DFT results

Formula; System; Method; Remark; Result
the reaction MoH2Cp2* → MoH2(cyclo[CCHCHCHCH])(Cp)* + H* on Mo(110) precovered with 1.1 (Cp) per nm²; 1.75 nm² cell; harmonic transition-state theory on rev-vdW-DF2; "this method missed its lab check on clean surfaces' barriers; it may split as it lands; may be too fast, as any rise to the separated fragments isn't counted"; "log10 of the forward rate constant in s⁻¹ (200 °C) 4.6; log10 of the forward rate constant in s⁻¹ (300 °C) 6.1; log10 of the forward rate constant in s⁻¹ (400 °C) 7.2"
HCHO(a) → HCO(a) + H(a) on the Si-terminated (110) face of Mo3Si; -; harmonic transition-state theory on rev-vdW-DF2; this method missed its lab check on barriers; "log10 of the forward rate constant in s⁻¹ (200 °C) 8.1; log10 of the forward rate constant in s⁻¹ (300 °C) 9.0; log10 of the forward rate constant in s⁻¹ (400 °C) 9.6; log10 of the backward rate constant in s⁻¹ (300 °C, per site at unit coverages) 11.5; log10 of the reaction probability per collision from the gas (300 °C) 0.0"